According to DFT-r2SCAN, Hf3GaC (Pm-3m) has a formation energy of -0.54 eV per atom.

At the r²SCAN+rVV10 level, Hf2Te (C2/m) shows a formation energy of -0.58 eV per atom.